DFT results

Compound; Space group; Theory; Remark; E_form [eV per atom]
CuNiPtHf; F-43m, No. 216; HSE06; -; -0.57
Ag2SiTeO6; R3, No. 146; r2SCAN+D3(BJ)-ATM; -; -1.35
GeSb2Se2Te2; R-3m; LDA; -; -0.05
Sn2Zn3Te5; I-4m2; r2SCAN+D3(BJ); -; -0.23
AgGa2AsTe2; I-4m2; PET-MAD-S 1.6 (machine-learned potential); -; -0.36
Mo4Si2CN; P-3m1; r2SCAN+SOC; -; -0.11
ordered MgS0.4Te0.6; I-4m2, No. 119; SCAN+rVV10; -; -1.22
SnPbMg2Te4; Pmm2, No. 25; MACE-MPA-0 (machine-learned potential); -; -0.58
ordered In0.75Al0.25As0.75Sb0.25; R3m, No. 160; r2SCAN; -; -0.34
Mo2SnS5Se; Cm, No. 8; LDA; doubtful: it includes the strain energy of another functional's geometry; -0.69
ordered Cd0.5Hg0.25Zn0.25Te; Amm2, No. 38; HSE06; doubtful: it includes the strain energy of another functional's geometry; -0.50
Ga2B2N3Sb; R3m, No. 160; r2SCAN; -; -0.05
Ti2NbC2N; Amm2, No. 38; HSE06; -; -0.59
ordered Mg0.4Cd0.6S0.6Se0.4; R3m, No. 160; BLYP; -; -1.12
AlPSiS; P3m1; MACE-MPA-0+D3(BJ) (machine-learned potential); -; -0.54
ZnScInO4; R3m, No. 160; SevenNet-0 (machine-learned potential); -; -2.22
TaTl2AgO4; Cm, No. 8; PBEsol; -; -1.46
NbSc3O; Pm-3m, No. 221; HSE06; doubtful: it includes the strain energy of another functional's geometry; -1.10
NbSe; P63/mmc, No. 194; rMS-RPBEl; -; -0.51
In2Ti6O; P-3m1, No. 164; r2SCAN+D3(BJ); -; -0.87
ordered In0.75Ga0.25As0.5Sb0.5; Pmm2, No. 25; PET-OMAD-S (machine-learned potential); -; -0.13
AgCaSeI; R-3m, No. 166; PET-OMat-S+D3(BJ) (machine-learned potential); -; -1.26
ZrLaAs; P4/nmm, No. 129; HSE06; -; -1.13
Co4IrMn; F-43m, No. 216; PBEsol; -; 0.11